Task: estimate the GFN1-xTB (tight binding) result for SnGe₇ (Amm2, #38) (-2% uniaxial strain along [100]).
Answer: mean atomic volume 25.0 Å³ per atom

Q: What does PBE give for Na2AgSn (P63/mmc)?
A: The mean atomic volume is 26.7 Å³ per atom.

Q: What does MACE-MPA-0 (machine-learned potential) give for Pb₃Hg₂Se₅ (C2/m, #12)?
A: The mean atomic volume is 28.0 Å³ per atom.

Task: estimate the PBE result for ZrHfO₄ (P4/mmm, #123) (at 15 GPa).
Answer: mean atomic volume 10.4 Å³ per atom